Calculated properties

We ran HSE06 with spin-orbit coupling where it matters, over all directions on rhombohedral LaGaO3 in R-3c (carriers: electrons) and found that its electron band mass is 0.48 m0.
We ran isotropic Eliashberg theory in r2SCAN on BaN in C2/m and found that its superconducting critical temperature Tc from the isotropic Eliashberg equations is 0.8 K.
When tetragonal BeCdGe₂P₄ in I4̄ is calculated with r2SCAN+rVV10, the density is 4.11 g/cc, the signed distance to the hull of all other phases (positive above) is 42 meV per atom and the cohesive energy is 3.65 eV per atom.
When orthorhombic Ag₂ZnGa in Imm2 is calculated with r²SCAN, the average volume per atom is 16 A^3/atom.
When the (11-20) surface of Fe8Al3 in R-3m is calculated with r²SCAN, the electron work function is 4.7 eV.
We ran r²SCAN on orthorhombic Y₆IrHg₅ in Immm and found that its magnetization M is 0.0 Bohr magnetons per atom.
When orthorhombic Ce₃Sn₇ in Cmmm is calculated with r²SCAN, the average volume per atom is 27 A^3/atom.
We ran Eliashberg theory (on r2SCAN's linear response, with PBEsol's spin-orbit correction) on hexagonal LuPtAl in P6̄2m and found that its Sommerfeld coefficient γ (r2SCAN, SOC-corrected where applicable) is 4.48 mJ/(mol K²), its anisotropic Eliashberg Tc (r2SCAN, with any spin-orbit correction) is 0.1 K, its electron-phonon mass enhancement parameter λ is 0.36, its superconducting critical temperature Tc from the isotropic Eliashberg equations is 0.0 K, its λep⟨(ħω)²⟩ in r²SCAN, including any correction for spin–orbit coupling is 97 meV² and its α²F-weighted log-average phonon energy from r2SCAN, including any correction for SOC is 11.9 meV.
We ran r²SCAN on tetragonal MgGa in I4₁/a and found that its modulus of elasticity in shear is 23 GPa and its Young's modulus E is 61 GPa.
When cubic Ho₃TlN in Pm3̄m is calculated with r²SCAN, the average volume per atom is 22 A^3/atom.
We ran r2SCAN+rVV10 on rhombohedral BiSbTeSe₂ in R3m and found that its formation enthalpy is -0.3 eV per atom.
When tetragonal Hf₂NbTc₃ in P4/mmm is calculated with r²SCAN, the formation enthalpy is -0.5 eV per atom.